* zirconium titanium carbide (Zr2Ti2C3) (C2/m, no. 12), (010) slab, 8.1 Å thick: DFT (PBEsol) WF 3.20 eV
* barium metaniobate (BaNb2O6) (Pbam, no. 55), (100) slab, 6.1 Å thick: DFT (PBEsol) ionization potential 5.77 eV
* W2Ru2CoPdSi6 (Fmm2): r2SCAN meta-GGA Pd–neighbour distance averaged over the 8 closest atoms 2.522 Å
* uranium thallium selenide (U2TlSe6) (Immm, no. 71), (100) slab, 3.9 Å thick: PBEsol+SOC WF 4.27 eV
* beta-As2Te3 (R-3m): HISS+SOC theoretical largest gap near EF 0.399 eV, theoretical electronic gap between occupied and empty levels 0.399 eV; vs observed: As2Te3 (amorphous): optical gap 0.82 eV (298 K, Tauc gap)
* strontium gallium antimonide (SrGaSb) (Pnma, no. 62), (010) slab, 9.7 Å thick: HSE06 hybrid DFT electron affinity 3.47 eV
* cesium lead palladium chloride (Cs2PbPdCl6) (Fm-3m, no. 225), neutral O at an interstitial site, cell size N_atoms = 40: HSE06 hybrid DFT mean density of states in a window of roughly ±0.4 eV centred on EF 0.270 states/eV per atom
* Hf-Sn compound Hf5Sn4 (P6_3/mcm, no. 193), substitutional Bi on the Sn site (8-fold site), site fraction 1/16: OFR2 mean density of states in a window of roughly ±0.4 eV centred on EF 0.499 states/eV per atom
* bismuth gallium oxide (BiGaO3) (P2_1/c, no. 14), neutral vacancy on the Ga sublattice, relative to the pure elements, supercell of 40 atoms: HSE06 hybrid DFT defect formation energy 8.20 eV
* scandium tin oxide (Sc6Sn2O) (P-3m1, no. 164), (0001) slab, 5.1 Å thick: r2SCAN+D3(BJ)-ATM surface energy 1.43 J/m²
* calcium titanium oxide (CaTi2O4) (Cmcm, no. 63): rev-vdW-DF2 mean density of states in a window of roughly ±0.4 eV centred on EF 0.416 states/eV per atom
* Sc4Ru3Si (P4/mmm), (110) surface, 6.9 Å film: r2SCAN meta-GGA WF 4.25 eV
* Zr2Sn4S5ClSe6 (P3m1, no. 156), intermediate pair: r2SCAN+D3(BJ)-ATM E(pair) − E(isolated defects) 0.140 eV
* Ni4Al2Si5Ge (P1): HSE06 hybrid DFT theoretical bandgap 0.00 eV
* titanium aluminum hafnium carbide (Ti2Al2Hf2C5) (R-3m, no. 166), substitutional O on the C site (5-fold site), site fraction 1/15: HSE03 mean density of states in a window of roughly ±0.4 eV centred on EF 0.281 states/eV per atom
* Zr8NO3 (C2/m, no. 12), neutral O self-interstitial, relative to the pure elements, supercell of 36 atoms: HSE06 hybrid DFT (remark: doubtful: it includes the strain energy of another functional's geometry) defect formation energy -4.65 eV